Simulation summary

Q: What does PET-OMat-S (machine-learned potential) give for TiAu9 intermetallic (C2/m, #12)?
A: The volume per atom is 18 Å³/atom.

Task: estimate the r²SCAN+rVV10 result for the (010) surface of LaCrOSe2 (C2/m) (5.8 Å film).
Answer: electron affinity 3.5 eV

Task: estimate the HSEsol result for Zr substituting for Ir in Nb3Ir (Pm-3n) (1 in 8).
Answer: density of states N(E) averaged over approximately EF ± 0.4 eV 0.550 states/eV per atom

Task: estimate the HSE06 hybrid DFT result for Co substituting for Fe in fcc Fe (Fm-3m) (12.5% Co).
Answer: density of states N(E) averaged over approximately EF ± 0.4 eV 0.652 states/eV per atom, spin polarization P close to the Fermi level -65.60 %, net magnetic moment of the simulation cell (spin only) 23.36 μB and maximum spin magnetic moment on a single atom 3.183 μB

Task: estimate the r2SCAN meta-GGA result for a thin film exposing the (010) face of Mg3Ga2Al intermetallic (thickness ≈ 7 Å, indexed as {001} in the underlying tetragonal cell, Ag substituted for the outermost Mg).
Answer: density of states N(E) averaged over approximately EF ± 0.2 eV 0.464 states/eV per atom

Q: What does DFT (PBEsol) give for Ca8Rh (Fm-3m) (remark: doubtful)?
A: The density of states N(E) averaged over approximately EF ± 0.2 eV is 0.779 states/eV per atom.

Q: What does HSE06 hybrid DFT give for a (100)-oriented ordered Cd0.2Hg0.8S0.4Se0.6 surface (Imm2, #44) (4.3 Å thick film)?
A: The VBM depth below vacuum is 6.0 eV.

Task: estimate the GAM result for an Y(i)^0 center in yttrium uranium oxide (Y6UO12) (R-3, #148) (38-atom supercell).
Answer: net magnetic moment of the simulation cell (spin only) 3 μB and maximum spin magnetic moment on a single atom 1.775 μB

Q: What does r2SCAN meta-GGA give for a V(Ir)^0 center (site 2 of 2) in yttrium iridium rhodium boride (Y2Ir4RhB4) (Fmmm, #69) (supercell size: 33 atoms, reference: pure elements)?
A: The formation energy E_f is 2.9 eV.

Q: What does HSE06 hybrid DFT give for the (001) face of aluminum niobium oxide (AlNbO4) (P2/c, #13) (7.3 Å thick film)?
A: The electron affinity is 3.4 eV.

Q: What does HISS give for the (100) surface of Pd4AuIn (C2/m) (12.6 Å film) (remark: doubtful: it includes the strain energy of another functional's geometry)?
A: The surface energy σ is 1.3 J/m^2.

Task: estimate the HSE06 hybrid DFT result for an Ir(Ag) center in monoclinic Ag2CO3 (x_Ir = 6.25%).
Answer: calculated largest energy gap near the Fermi level 1.389 eV and calculated HOMO-LUMO gap 1.389 eV
In experiments on undoped Ag2CO3 (monoclinic, P21/m), the band gap is 2.5 eV.